Compound & Space group & Case & Method & Remark & Result \\
\hline
wurtzite GaN & - & substitutional Ca impurity at the Ga site next to a substitutional Be impurity at the Ga site, total magnetic moment 1 μB for q = +1 and 0 μB for q = 0 & DD-r2SCAN & such values missed their lab check & vertical luminescence energy for conduction-band electron capture, initial defect charge +1 1.90 eV; vertical photoionization energy for hole emission from charge state +1 1.79 eV \\
β-Ga2O3 & C2/m & Ca on Ga's site next to a vacancy of O, on the Ga site with 6 O neighbours at a mean 2.00 Å and the O site with 3 Ga neighbours at a mean 1.87 Å, net spin 1 μB at charge 0 and 0 μB at charge -1, in a metastable form at charge 0 & HISS & one charge is never the lowest (negative U); the host also self-traps holes; such values missed their lab check & photon energy of vertical emission on hole capture at charge -1, if radiative 1.42 eV; vertical photoionization energy for hole emission from charge state 0 4.57 eV \\
A-type La$_{2}$O$_{3}$ & - & substitutional Hf impurity at the La site, total magnetic moment 1 μB for q = 0 and 0 μB for q = -1, metastable configuration at q = 0 & HISS & one charge is never the lowest (negative U); the host also self-traps holes; such values missed their lab check & photon energy of vertical emission on hole capture at charge -1, if radiative 4.62 eV \\
wurtzite ZnO & - & H in an interstitial position next to a Zn-site vacancy, total magnetic moment 2 μB for q = +1 and 1 μB for q = 0 & DD-r2SCAN & such values missed their lab check & vertical luminescence energy for conduction-band electron capture, initial defect charge +1 1.60 eV; vertical excitation energy from the defect level to the CBM, initial charge state 0 3.33 eV; vertical photoionization energy for hole emission from charge state +1 1.75 eV \\
m-ZrO$_{2}$ & - & C in an interstitial position, total magnetic moment 1 μB for q = -1 and 0 μB for q = -2, metastable configuration at q = -1 & r2SCAN meta-GGA & one charge is never the lowest (negative U); such energies were too low in their lab check & vertical luminescence energy for conduction-band electron capture, initial defect charge -1 0.63 eV; vertical excitation energy from the defect level to the CBM, initial charge state -2 2.65 eV \\
wurtzite AlN & P63mc & Pd on Al's site, net spin 1 μB at charge +2 and 2 μB at charge +1 & DD-r2SCAN & such values missed their lab check & vertical luminescence energy for conduction-band electron capture, initial defect charge +2 5.47 eV; vertical photoionization energy for hole emission from charge state +2 1.18 eV \\
anatase TiO2 & I41/amd & vacancy of Ti, net spin 2 μB at charge 0 and 1 μB at charge -1, in a metastable form at charge -1 & r2SCAN meta-GGA & one charge is never the lowest (negative U); the host also self-traps holes; such energies were too low in their lab check & photon energy of vertical emission on hole capture at charge -1, if radiative 0.17 eV \\
β-Si$_{3}$N$_{4}$ & - & N-site vacancy next to a substitutional O impurity at the N site, N sites with 3 Si ligands, mean bond length 1.73 Å, and 3 Si ligands, mean bond length 1.74 Å, net spin moment 1 μB when the charge is +1 and 0 μB when it is 0 & HSE06 hybrid DFT & one charge is never the lowest (negative U); such energies were too low in their lab check & vertical luminescence energy for conduction-band electron capture, initial defect charge +1 2.96 eV; vertical excitation energy from the defect level to the CBM, initial charge state 0 5.06 eV; photon energy of vertical emission on hole capture at charge 0, if radiative 0.71 eV; vertical photoionization energy for hole emission from charge state +1 2.81 eV \\
zincblende GaP & - & Ga-site vacancy, total magnetic moment 2 μB for q = -1 and 1 μB for q = -2 & r2SCAN meta-GGA & such energies were too low in their lab check & vertical luminescence energy for conduction-band electron capture, initial defect charge -1 1.05 eV; vertical excitation energy from the defect level to the CBM, initial charge state -2 1.34 eV; photon energy of vertical emission on hole capture at charge -2, if radiative 0.50 eV; vertical photoionization energy for hole emission from charge state -1 0.80 eV \\
bixbyite In2O3 & Ia-3 & Ga on In's site next to a vacancy of In, on the In site with 6 O neighbours at a mean 2.19 Å and the In site with 6 O neighbours at a mean 2.19 Å, net spin 1 μB at charge -2 and 0 μB at charge -3, in a metastable form at charge -3 & DD-r2SCAN & one charge is never the lowest (negative U); the host also self-traps holes; such values missed their lab check & photon energy of vertical emission on hole capture at charge -3, if radiative 1.44 eV \\
zinc-blende GaAs & F-43m & interstitial N, net spin 0 μB at charge +1 and 1 μB at charge 0, in a metastable form at charge +1 & DD-r2SCAN & one charge would lose its carrier to a band; such values missed their lab check & vertical luminescence energy for conduction-band electron capture, initial defect charge +1 1.27 eV; vertical photoionization energy for hole emission from charge state +1 0.07 eV \\
4H-SiC & - & C-site vacancy next to a substitutional N impurity at the C site, first defect on the hexagonal (h) and second on the cubic (k) C site, net magnetic moment 1 μB when the charge is +2 and 0 μB when it is +1 & DD-r2SCAN & a lower electronic state was found; the pair isn't bound at some charges; such values missed their lab check & vertical luminescence energy for conduction-band electron capture, initial defect charge +2 1.20 eV; vertical excitation energy from the defect level to the CBM, initial charge state +1 2.75 eV; photon energy of vertical emission on hole capture at charge +1, if radiative 0.75 eV; vertical photoionization energy for hole emission from charge state +2 2.30 eV \\
baddeleyite-type HfO$_{2}$ & - & oxygen divacancy, O sites with 4 Hf ligands, mean bond length 2.20 Å, and 4 Hf ligands, mean bond length 2.20 Å, net spin moment 1 μB when the charge is -1 and 0 μB when it is -2 & DD-r2SCAN & the spin is unsure; a lower electronic state was found; such values missed their lab check & vertical luminescence energy for conduction-band electron capture, initial defect charge -1 0.10 eV; vertical excitation energy from the defect level to the CBM, initial charge state -2 1.37 eV \\
alpha-quartz GeO$_{2}$ & - & substitutional Mg impurity at the Ge site, total magnetic moment 1 μB for q = +1 and 0 μB for q = 0 & HISS & it has rearranged away from the named sites; the same atoms are lower as another defect; such values missed their lab check & vertical luminescence energy for conduction-band electron capture, initial defect charge +1 3.04 eV; vertical excitation energy from the defect level to the CBM, initial charge state 0 6.06 eV; photon energy of vertical emission on hole capture at charge 0, if radiative 0.86 eV; vertical photoionization energy for hole emission from charge state +1 3.87 eV \\
zincblende ZnSe & - & Zn-site vacancy, total magnetic moment 1 μB for q = -1 and 0 μB for q = -2 & r2SCAN meta-GGA & such energies were too low in their lab check & vertical luminescence energy for conduction-band electron capture, initial defect charge -1 1.29 eV; vertical excitation energy from the defect level to the CBM, initial charge state -2 1.51 eV; photon energy of vertical emission on hole capture at charge -2, if radiative 0.37 eV; vertical photoionization energy for hole emission from charge state -1 0.58 eV \\
tetragonal SrTiO$_{3}$ & - & substitutional Au impurity at the Ti site, total magnetic moment 1 μB for q = 0 and 0 μB for q = -1 & DD-r2SCAN & one charge is never the lowest (negative U); depends on the cell's size; may include a distortion of the host itself; such values missed their lab check & vertical luminescence energy for conduction-band electron capture, initial defect charge 0 0.45 eV; vertical excitation energy from the defect level to the CBM, initial charge state -1 2.90 eV; photon energy of vertical emission on hole capture at charge -1, if radiative 0.85 eV; vertical photoionization energy for hole emission from charge state 0 3.30 eV \\